Crystal, Space group, Functional, Reflectance at 450 nm [%], Reflectance at 550 nm [%], Reflectance at 633 nm [%], Reflectance at 650 nm [%]
Y4Te3, I-43d, r²SCAN+rVV10, 41, 50, 54, 54
Tl4Se2S, Cmcm, r²SCAN+rVV10, 32, 32, 33, 33
Bi2Pb2Te5, P-3m1, r²SCAN+rVV10, 67, 59, 58, 57
NbHfB4, Immm, r2SCAN meta-GGA, 43, 52, 59, 61
AlPt5, C2/m, r2SCAN meta-GGA, 62, 66, 68, 69
ZnPtY4, F-43m, r2SCAN meta-GGA, 62, 58, 54, 54
Sr3Ga4Sn4, Immm, r2SCAN meta-GGA, 54, 51, 49, 48
ZrTaSn, I4/mmm, r2SCAN meta-GGA, 48, 50, 55, 55
AuPd6La2, P-3m1, r2SCAN meta-GGA, 49, 51, 56, 56
Rh5Mg2SiB2, P4/mbm, r2SCAN meta-GGA, 41, 48, 47, 47
FeB-type YCu, Pnma, r2SCAN meta-GGA, 45, 52, 59, 61
InPd2Tm2, P4/mbm, r2SCAN meta-GGA, 49, 50, 54, 56
Ni3Ba2, P-3m1, r²SCAN+rVV10, 48, 47, 47, 48
Ni5Pt, P4/mmm, r2SCAN meta-GGA, 69, 68, 72, 73
BiAg5S6, C2/m, r2SCAN meta-GGA, 29, 39, 52, 54
Pd6Mg5Sb, Cmmm, r2SCAN meta-GGA, 44, 51, 64, 67
Zn2PtHf, F-43m, r2SCAN meta-GGA, 41, 44, 58, 61
CaCoRhB2, I-4m2, r2SCAN meta-GGA, 32, 39, 45, 45
NiFe2Mo, I-4m2, r2SCAN meta-GGA, 64, 59, 58, 58
Ga3IrSc3Ge2, P-62m, r2SCAN meta-GGA, 52, 49, 50, 49
Zn2Rh4FeTi, P4/mmm, r2SCAN meta-GGA, 59, 56, 55, 56
Hf2CuZn16, R3m, r2SCAN meta-GGA, 56, 56, 56, 55
SnCu3Pd4, P4/mmm, r2SCAN meta-GGA, 52, 60, 64, 65
BaRhGe2, Cmcm, r2SCAN meta-GGA, 36, 44, 49, 51